Simulation summary

compound	space group	functional	average volume per atom [A^3/atom]
HgAcRbO3	P2_1/m, monoclinic	DFT-r2SCAN	23
Mn2IBr2F	P3m1, trigonal	r²SCAN+U+rVV10	24
Ir3FeY2	R-3m, rhombohedral	DFT-r2SCAN	18
Sn2NpTl3Te6	C2/m, monoclinic	r²SCAN+rVV10	34